Calculated properties

When zincblende aluminum arsenide is calculated with DFT-PBEsol, the energy of formation is -0.44 eV/atom. When it is measured, the formation enthalpy is -116.3 kJ/mol (cubic, 298 K).
We ran OFR2 on HfMoSn (space group I4mm) and found that its energy of formation is -0.19 eV/atom.
We ran DFT-PBEsol on RaNaSF (space group P4/nmm) and found that its energy of formation is -2.31 eV/atom.
When L12 TiNi3 (space group Pm-3m) is calculated with DFT-PBEsol, the energy of formation is -0.50 eV/atom. In the lab, TiNi3 (DO24, P63/mmc) shows a formation enthalpy of -140 kJ/mol.
When Au6LiAgZn4 (space group I4/mmm, no. 139) is calculated with AM05 (remark: doubtful: it includes the strain energy of another functional's geometry), the energy of formation is -0.24 eV/atom.
We ran DFT-r2SCAN on ordered Ga0.5Al0.5P0.75Sb0.25 (space group R3m, no. 160) and found that its energy of formation is -0.45 eV/atom.
When Hf2ZrTa3Mn6 (space group Cmmm, no. 65) is calculated with PET-OMat-S (machine-learned potential), the energy of formation is -0.22 eV/atom.
We ran DFT-r2SCAN on ordered CdAs0.5P1.5 (space group C2, no. 5) and found that its energy of formation is -0.16 eV/atom.
When BaSr2TiSn2O9 (space group P3m1) is calculated with MACE-MPA-0 (machine-learned potential), the energy of formation is -2.64 eV/atom.
We ran DFT-PBEsol on Be6TeO5 (space group P31m, no. 157) and found that its energy of formation is -2.04 eV/atom.
When CaLaCu2As2 (space group P-3m1, no. 164) is calculated with DFT-r2SCAN, the energy of formation is -1.01 eV/atom.
When LaAg2Si2 (space group I4/mmm, no. 139) is calculated with SevenNet-l3i5 (machine-learned potential), the energy of formation is -0.47 eV/atom.
We ran r2SCAN+rVV10 on ordered Ba0.5Ca0.5Se3 (space group Amm2, no. 38) and found that its energy of formation is -1.04 eV/atom.
We ran r2SCAN+rVV10+SOC on TaW3 (space group P4/nmm, no. 129) and found that its energy of formation is -0.09 eV/atom.
When LaGaO3 (lanthanum gallate) (space group P63/mmc, no. 194) is calculated with SevenNet-0 (machine-learned potential), the energy of formation is -2.64 eV/atom.
We ran DFT-r2SCAN on Er2ScInO (space group P4/mmm) and found that its energy of formation is -1.76 eV/atom.